We ran DFT-r2SCAN on MgAlSi in Cmcm, #63 and found that its V/N is 17.9 A^3/atom. We ran DFT-r2SCAN on PbSnI4 in Pmc21 and found that its highest hole effective mass in any crystal direction is 1.77 m₀, its vertical energy spacing from the valence band edge to the next band below is 0.73 eV, its minimum interband spacing to the next-higher band over near-edge electron states is 0.03 eV, its closest approach in energy of the top valence band to the next lower band around the VBM is 0.12 eV, its energy separation between the CBM and the opposite-spin conduction band edge is 0.00 eV and its splitting between the spin-up and spin-down valence band maxima is 0.00 eV.